AlP4Si3Tl (space group Cm) by r2SCAN+rVV10 -> density 3.45 g/cm^3, cohesive energy (E_coh) 4.06 eV atom⁻¹
gadolinium cobalt germanide (GdCoGe) (space group Pnma) by r²SCAN -> density 8.88 g/cm^3, E_hull (compound itself excluded from the hull) 42 meV per atom, cohesive energy (E_coh) 4.78 eV atom⁻¹, DOS(EF) 0.71 per eV per atom
CeCo4In (space group R3m) by r²SCAN -> density 8.91 g/cm^3, E_hull (compound itself excluded from the hull) 171 meV per atom, cohesive energy (E_coh) 4.26 eV atom⁻¹, DOS(EF) 0.44 per eV per atom
Cu2GeS4Zr (space group P3m1) by GGA-PBE -> density 4.61 g/cm^3, E_hull (compound itself excluded from the hull) 124 meV per atom, cohesive energy (E_coh) 4.29 eV atom⁻¹, DOS(EF) 0.47 per eV per atom
CsBaScGe2O7 (space group P-1) by r²SCAN -> density 5.13 g/cm^3, cohesive energy (E_coh) 5.43 eV atom⁻¹
GeHfTe (space group P4/nmm) by r²SCAN -> density 9.78 g/cm^3, E_hull (compound itself excluded from the hull) 32 meV per atom, cohesive energy (E_coh) 4.90 eV atom⁻¹, DOS(EF) 0.12 per eV per atom [experiment: density = 9.88 g/cm³ (tetragonal, X-ray density)]
N12P6TeZn4 (space group I-43m) by r²SCAN -> density 4.32 g/cm^3, E_hull (compound itself excluded from the hull) -84 meV per atom, cohesive energy (E_coh) 4.39 eV atom⁻¹ [experiment: density = 4.32 g/cm³ (calculated from X-ray cell)]
cobalt aluminum germanide (Co2AlGe2) (space group P-3m1) by BEEF-vdW -> density 6.94 g/cm^3, DOS(EF) 0.33 per eV per atom
calcium magnesium copper phosphide (Ca2Mg2CuP3) (space group P-6m2) by r2SCAN+rVV10 -> density 2.89 g/cm^3, cohesive energy (E_coh) 3.76 eV atom⁻¹
BNNiTm (space group P4/nmm) by r²SCAN -> density 9.61 g/cm^3, E_hull (compound itself excluded from the hull) -17 meV per atom, DOS(EF) 0.29 per eV per atom
calcium actinium magnesium germanide (Ca2AcMg4Ge4) (space group Immm) by r²SCAN -> density 4.49 g/cm^3, cohesive energy (E_coh) 3.34 eV atom⁻¹, DOS(EF) 0.231 per eV per atom
actinium telluride (AcTe) (space group Fm-3m) by GGA-PBE -> density 7.85 g/cm^3, E_hull (compound itself excluded from the hull) -111 meV per atom, cohesive energy (E_coh) 4.54 eV atom⁻¹, DOS(EF) 0.66 per eV per atom
potassium barium nickel fluoride (KBaNiF7) (space group Cc), spin polarization neglected by r2SCAN+U -> density 4.15 g/cm^3
B2Ba5N4O2 (space group I4/mmm) by r²SCAN -> density 4.80 g/cm^3, cohesive energy (E_coh) 5.17 eV atom⁻¹
strontium lanthanum gallium silicide (SrLa3Ga5Si) (space group Amm2) by r²SCAN -> density 5.71 g/cm^3, E_hull (compound itself excluded from the hull) 25 meV per atom, cohesive energy (E_coh) 3.99 eV atom⁻¹, DOS(EF) 0.45 per eV per atom
zirconium digermanide (ZrGe2) (space group Cmcm) by r²SCAN -> density 7.17 g/cm^3, E_hull (compound itself excluded from the hull) -43 meV per atom, cohesive energy (E_coh) 5.11 eV atom⁻¹, DOS(EF) 0.26 per eV per atom
O4SbY (space group I41/a) by r²SCAN -> density 6.03 g/cm^3, E_hull (compound itself excluded from the hull) 55 meV per atom, cohesive energy (E_coh) 5.55 eV atom⁻¹
calcium zinc fluoride (CaZnF4) (space group I41/a) by GGA-PBEsol -> density 3.98 g/cm^3
Ac2MgSiAs (space group P4/nmm) by r²SCAN -> density 6.51 g/cm^3, E_hull (compound itself excluded from the hull) 40 meV per atom, cohesive energy (E_coh) 4.24 eV atom⁻¹, DOS(EF) 0.71 per eV per atom
pyroxene CaGe2O6Zn by r²SCAN -> density 4.82 g/cm^3, E_hull (compound itself excluded from the hull) 10 meV per atom, cohesive energy (E_coh) 4.99 eV atom⁻¹
ordered Sn0.5Ge0.5Te (space group R3m) by r2SCAN+rVV10 -> density 6.27 g/cm^3, E_hull (compound itself excluded from the hull) 28 meV per atom, cohesive energy (E_coh) 3.28 eV atom⁻¹
Tm2SiI2 (space group R-3m) by rev-vdW-DF2 -> density 6.69 g/cm^3, E_hull (compound itself excluded from the hull) -32 meV per atom, DOS(EF) 0.11 per eV per atom
platinum silicide (Pt2Si3) (space group P63/mmc) by r²SCAN -> density 9.91 g/cm^3, cohesive energy (E_coh) 5.61 eV atom⁻¹, DOS(EF) 0.242 per eV per atom
magnesium niobium tin germanide (MgNb4Sn2Ge) (space group I4/mcm) by r²SCAN -> density 7.95 g/cm^3, cohesive energy (E_coh) 4.98 eV atom⁻¹, DOS(EF) 0.544 per eV per atom
LaMg2Ir3 (space group P6/mmm) by GGA-PBE -> density 11.22 g/cm^3, E_hull (compound itself excluded from the hull) 169 meV per atom, cohesive energy (E_coh) 5.22 eV atom⁻¹, DOS(EF) 0.69 per eV per atom
barium thorium sulfide (BaThS3) (space group Pnma) by r2SCAN+rVV10 -> density 5.22 g/cm^3, E_hull (compound itself excluded from the hull) 50 meV per atom, cohesive energy (E_coh) 5.94 eV atom⁻¹
face-centered cubic protactinium by GGA-PBE -> density 15.18 g/cm^3, cohesive energy (E_coh) 6.96 eV atom⁻¹, DOS(EF) 1.721 per eV per atom [experiment: Pa (I4/mmm): cohesive energy = 132 kcal/mol (enthalpy of atomization at 300 K); Pa (body-centred tetragonal, I4/mmm): density = 15.37 g/cm³ (293 K, X-ray)]
PoOI2 (space group P21/m) by r2SCAN+rVV10 -> density 6.26 g/cm^3, E_hull (compound itself excluded from the hull) 3 meV per atom, cohesive energy (E_coh) 2.63 eV atom⁻¹
LiO6SbTe (space group P312) by optB86b-vdW -> density 5.27 g/cm^3, E_hull (compound itself excluded from the hull) -8 meV per atom
LiLa2Ir (space group Fm-3m) by GGA-PBE -> density 8.09 g/cm^3, cohesive energy (E_coh) 4.72 eV atom⁻¹, DOS(EF) 0.70 per eV per atom
titanium molybdenum sulfide (Ti2Mo5S13) (space group P63/m) by r²SCAN -> density 4.57 g/cm^3, E_hull (compound itself excluded from the hull) 69 meV per atom, cohesive energy (E_coh) 4.87 eV atom⁻¹, DOS(EF) 0.29 per eV per atom
BaCaS4Si (space group Pnma) by r²SCAN -> density 3.06 g/cm^3, E_hull (compound itself excluded from the hull) 53 meV per atom, cohesive energy (E_coh) 4.73 eV atom⁻¹